Simulation summary

Compound  Symmetry  Case  Method  Energy of substitution [eV]
BaIr2In9  P6/mmm  Ru on the Ir site, 1 in every 4 substituted  r2SCAN meta-GGA  0.33